[r2SCAN on r2SCAN+rVV10 geometries] Ir(111) slab with a p(2×2) array of O adatoms in threefold fcc positions (¼ monolayer), surface Ir atom (bonded to 9 Ir; 1.3 Å below the surface's top heavy atom; one of 4 alike): Bader charge of Ir (ground state) = -0.05 e, Bader charge of Ir (with the core hole, counting its charge) = -0.21 e